Calculated properties

TiCr2 in Fd-3m, Rh substituting for Ti, 1 in 8 by optB88-vdW → density of states within about 0.4 eV of the Fermi level 0.901 states/eV per atom